Simulation summary

At the r2SCAN+rVV10 + transition-state theory with a kT/h prefactor level, a regular Si-N bond near the interface of nitrided SiO2 on Si(001) (1.5 Å into the amorphous SiO2 from interface 1, total charge 0, reaction: Si-N + H2 → Si-H + H-N) (remark: one path at one site in one model; may include a change elsewhere in the stack; not checked against measurements) shows a log10 of the ZPE-corrected reverse rate constant in s⁻¹ at 125 °C of -7.3 and a log10 of the ZPE-corrected reverse rate constant in s⁻¹ at 400 °C of 1.2.
At the RPBE + transition-state theory with a kT/h prefactor level, oxygen vacancy near the a-SiO₂/a-InGaZnO₄ interface (6.4 Å into the amorphous InGaZnO4 from interface 1, total charge 0, reaction: the O vacancy + H2 → 2 H on its cations) (remark: one path at one site in one model; may include a change elsewhere in the stack; not checked against measurements) shows a log10 of the ZPE-corrected reverse rate constant in s⁻¹ at 125 °C of 1.2 and a log10 of the ZPE-corrected reverse rate constant in s⁻¹ at 400 °C of 6.2.